First-principles data

Compound & Symmetry & System & Theory & Remark & Surface energy [J/m2] \\
\hline
LiVSe2 & R3m & (11-20) surface, 6.7 Å film & LDA & doubtful: it includes the strain energy of another functional's geometry & 1.1 \\